r²SCAN+rVV10 run on HfTe5(041) in Cmcm finished: surface energy γ = 0.23 J/m^2
r2SCAN run on CaAu(111) in Cmcm finished: surface energy γ = 0.67 J/m^2
PBEsol run on Pd4InSi in Pnma, (103) surface finished: surface energy γ = 1.52 J/m^2
r2SCAN run on Fe5Co(130) in Cmmm finished: surface energy γ = 2.64 J/m^2
r2SCAN run on Zr2TlC in P63/mmc, (10-11) surface finished: surface energy γ = 1.83 J/m^2
r2SCAN run on ordered Zr0.25Ti0.75(21-32) in P63/mmc (remark: perhaps lowered by a distortion) finished: surface energy γ = 2.11 J/m^2
r2SCAN run on Ho4BS3(010) in Cmmm finished: surface energy γ = 0.90 J/m^2
r2SCAN run on Pm4Si3 in I-43d, (310) surface finished: surface energy γ = 1.22 J/m^2
r2SCAN run on Mo3CoB3(113) in Cmcm, spin polarization neglected finished: surface energy γ = 3.23 J/m^2
r2SCAN run on Ba2Zn(PO4)2(001) in C2/m finished: surface energy γ = 0.38 J/m^2
r2SCAN run on LaFe9Si4(001) in I4/mcm finished: surface energy γ = 1.81 J/m^2
r2SCAN run on antiperovskite Co3PdN(111) finished: surface energy γ = 1.94 J/m^2
r2SCAN run on Nb4FeP in I422, (112) surface finished: surface energy γ = 2.50 J/m^2
r2SCAN run on TiFeSb(110) in F-43m finished: surface energy γ = 1.52 J/m^2
r2SCAN run on eta-carbide Nb3Cr3C(331), spin polarization neglected finished: surface energy γ = 3.09 J/m^2
r2SCAN run on RuSi4P4(102) in P1 (remark: may be polar) finished: surface energy γ = 1.49 J/m^2
r²SCAN+rVV10 run on Ca(OH)Cl(10-13) in P63mc finished: surface energy γ = 0.64 J/m^2
r2SCAN run on K2Se3 in Cmc21, (001) surface (remark: perhaps lowered by a distortion) finished: surface energy γ = 0.32 J/m^2
r²SCAN+rVV10 run on NiGa2(114) in I4/mmm, spin polarization neglected finished: surface energy γ = 1.61 J/m^2
r²SCAN+rVV10 run on SiTeS in C2/m, (20-1) surface finished: surface energy γ = 0.14 J/m^2
r2SCAN run on Cu3NbO4(112) in I-42m (remark: perhaps lowered by a distortion) finished: surface energy γ = 0.32 J/m^2
r2SCAN run on KTlSe3 in Cmc21, (110) surface finished: surface energy γ = 0.20 J/m^2
r²SCAN+rVV10 run on CaCd2As2(20-21) in P-3m1 finished: surface energy γ = 0.77 J/m^2
r2SCAN run on Fe3Co4Si(100) in I4/mmm finished: surface energy γ = 2.48 J/m^2
PBEsol run on TaFeGe(112) in Pnma, spin polarization neglected finished: surface energy γ = 2.23 J/m^2
r²SCAN+rVV10 run on Li2CaSiSe4 in I-42m, (310) surface finished: surface energy γ = 0.56 J/m^2
r2SCAN run on Mg2SnSiN4 in I-42m, (112) surface (remark: may be polar) finished: surface energy γ = 2.56 J/m^2
r2SCAN run on MnAlGe(113) in Fdd2 finished: surface energy γ = 1.07 J/m^2
r2SCAN run on K2NHS2O6(110) in C2/c (remark: perhaps lowered by a distortion) finished: surface energy γ = 0.27 J/m^2
r²SCAN+rVV10 run on MgB4(001) in Pnma finished: surface energy γ = 2.66 J/m^2
r2SCAN run on hexagonal CsMgCl3 in P63/mmc, (30-31) surface finished: surface energy γ = 0.22 J/m^2
r2SCAN run on α-Cr5Al8(02-21) finished: surface energy γ = 1.61 J/m^2